| compound | space group | functional | remark | mixing energy relative to CoSn2 and CoPb2 in the I4/mcm structure [meV/atom] |
|---|---|---|---|---|
| Co2 Pb3 Sn1 | Fmm2, No. 42 | GGA-PBEsol | doubtful: the cell and its end members may not have kept one structure | 16.29 |
| Co1 Pb1 Sn1 | Ima2, No. 46 | PET-OMat-S (machine-learned potential) | doubtful: the cell and its end members may not have kept one structure | 32.38 |